Computed values

| crystal | space group | system | theory | remark | result |
|---|---|---|---|---|---|
| beta-Si3N4 | P63/m | Cd on Si's site | DD-RSH-CAM | this charge state isn't settled | closest cadmium–nitrogen distance, charge state +2 2.07 Å; displacement of Cd from the lattice site in charge state +2 1.82 Å; closest cadmium–nitrogen distance, charge state -1 2.05 Å; displacement of Cd from the lattice site in charge state -1 0.15 Å; closest cadmium–nitrogen distance, charge state -2 2.06 Å; displacement of Cd from the lattice site in charge state -2 0.10 Å |
| GaAl7N8 | Cm | Cd on Al's site, an ordered alloy, on the 2a site with 4 N neighbours at a mean 1.90 Å | DD-RSH-CAM | - | closest cadmium–nitrogen distance, charge state +1 2.09 Å; displacement of Cd from the lattice site in charge state +1 0.09 Å; closest cadmium–nitrogen distance, charge state 0 2.13 Å; displacement of Cd from the lattice site in charge state 0 0.09 Å; closest cadmium–nitrogen distance, charge state -1 2.16 Å; displacement of Cd from the lattice site in charge state -1 0.02 Å |